First-principles data

Cs6CaS4 in #186, temperature: 300 K
functional: r²SCAN+rVV10
phonon frequency below which 50% of the heat is carried for a grain size of 100 nm: 20 1/cm
phonon frequency below which 90% of the heat is carried for a grain size of 100 nm: 58 1/cm

FeZr6Cl14 in #64, temperature: 600 K
functional: r²SCAN+rVV10
phonon frequency below which 50% of the heat is carried for a grain size of 100 nm: 28 1/cm
phonon frequency below which 90% of the heat is carried for a grain size of 100 nm: 140 1/cm

Ba4SeS3 in #10, temperature: 300 K
functional: r²SCAN+rVV10
phonon frequency below which 50% of the heat is carried for a grain size of 100 nm: 58 1/cm
phonon frequency below which 90% of the heat is carried for a grain size of 100 nm: 109 1/cm

Pt2Se3S in P-3m1, at 600 K
functional: r²SCAN+rVV10
phonon frequency below which 50% of the heat is carried for a grain size of 100 nm: 69 1/cm
phonon frequency below which 90% of the heat is carried for a grain size of 100 nm: 130 1/cm